crystal, symmetry, case, method, remark, result
As2 Ce1 Rh2, P4/nmm, -, GGA-PBE, doubtful, DOS within ~0.2 eV of EF 1.349 states/eV per atom; spin polarisation in the vicinity of the Fermi level 44.35 %
Ag3Pt, Pm-3m, +1.5% biaxial strain in the (001) plane, GGA-PBEsol, doubtful, DOS within ~0.2 eV of EF 0.289 states/eV per atom
C3 Ge1 Si3 Sn1, Pmm2, +3% [100] uniaxial strain, GGA-PBE, -, DOS within ~0.2 eV of EF 0.147 states/eV per atom; stress along the uniaxial loading direction (positive for tension) 7.313 GPa
Sn4C3Ge, Amm2, -, PBE+D3(BJ), -, DOS within ~0.2 eV of EF 0.086 states/eV per atom